Within ωB97X-D3(BJ), gaseous Ti(NHtBu)(OMe)3⁺ (doublet, cation of: (tert-butylamido)trimethoxotitanium) is found to have a q$_{Hirshfeld}$(Ti) of 0.69 e, a Hirshfeld charge of the NHtBu ligand of 0.47 e, a Hirshfeld partial charge of each methoxide ligand of -0.05 e, a Hirshfeld spin density on Ti of 0.01, a Hirshfeld spin population on the tert-butylamido ligand of 0.94 and a Hirshfeld α − β electron population on each methoxo ligand of 0.02.